Hf4In2BN [P-3m1]; r2SCAN; density of electronic states g(E) within roughly 0.2 eV on either side of the Fermi level 0.339 states/eV per atom
Ga6Cu6Zr [C2/m, #12]; r2SCAN; lattice parameter a 9.929 angstrom; b-axis lattice constant 8.287 angstrom; c-axis lattice parameter 5.129 angstrom
In2AuNa3 [Fd-3m, #227], neutral Au-site vacancy (V_Au), 24-atom cell; r2SCAN; average outward displacement of the defect's nearest neighbors -0.033 angstrom; maximum host-atom displacement 0.052 angstrom
SnAs, film with its surfaces parallel to the (100) planes, about 8 Å thick, with In for the outermost Sn; LDA (remark: doubtful); density of electronic states g(E) within roughly 0.2 eV on either side of the Fermi level 0.385 states/eV per atom
BaAs3 [C2/m, #12]; mBEEF; ΔH_f -0.77 eV per atom
AgSr8 [I4/mmm, #139], (100) slab, 6.8 Å film; r2SCAN; density of electronic states g(E) within roughly 0.2 eV on either side of the Fermi level 1.224 states/eV per atom
Cu4Co3 [R-3m, #166], substitutional Ni on the Co site (Ni_Co) (site 2 of 2), 16.7% Ni; r2SCAN; lattice parameter a 2.480 angstrom; c-axis lattice parameter 44.16 angstrom; avg. dopant–NN distance (12 neighbors) 2.490 angstrom; volume change per atom -0.568 %
Y5HfN6 [C2/m], (010) surface, 15.2 Å film; HSE12s; work function φ 2.60 eV